Computed values

Compound	Case	Functional	Remark	E(host + dissolved gas) − E(host) − E(free gas) [eV]	Zero-point energy (ZPE) contribution to the energy of solution [eV]
fluorosilicate glass (SiOF) with 7 atomic percent fluorine (model composition Si36F8O68)	one NH3 molecule, at one cell's lowest site, centred 2.38 Å from the nearest atom of the undisturbed glass, closest contact N to Si 2.05 Å	r2SCAN+rVV10	not checked against measurements; the glass is a bond-switching model	-0.63	0.16